Calculated properties

r2SCAN meta-GGA predicts that interstitial H in a stack of monoclinic ZrO2(010) between TiN(001) electrodes (3.6 Å inside the electrode from interface 2, 9.2×10¹³ per cm²) (remark: one site in one model; only its sign was checked against measurements) has an electron barrier shift (positive for an increase in effective work function) of 0.03 eV.
LAK predicts that N_i in a supercell of m-HfO₂(001) between TiN(111) electrode slabs (1.4 Å from the electrode's outer plane at interface 1, 6.3×10¹³ per cm²) (remark: one site in one model; only its sign was checked against measurements) has an electron barrier shift (positive for an increase in effective work function) of -0.04 eV.
LAK predicts that C on N's site in a stack of orthorhombic Hf0.5Zr0.5O2 between TiN(111) electrodes with 5.6 more O per nm² (1.1 Å inside the electrode from interface 1, at a site bonded to 6 Ti, 6.3×10¹³ per cm²) (remark: one site in one model; the oxide holds a little charge at the Fermi level; only its sign was checked against measurements) has an electron barrier shift (positive for an increase in effective work function) of 0.00 eV.
HSE06 hybrid DFT gives O in place of N in the a-HfO₂ stack between TaN(001) electrodes (4.5 Å inside the electrode from interface 1, at a site bonded to 6 Ta, 8.0×10¹³ per cm²) (remark: one site in one model; only its sign was checked against measurements) an electron barrier shift (positive for an increase in effective work function) of 0.02 eV.